Computed values

In3Al3N4As2 [P3m1, #156] was studied in PBE+D3, where its density of states N(E) averaged over approximately E_F ± 0.4 eV equals 0.247 states/eV per atom.
ZrTi3N4 [P4/mmm] was studied in LDA, where its density of states N(E) averaged over approximately E_F ± 0.4 eV equals 0.412 states/eV per atom.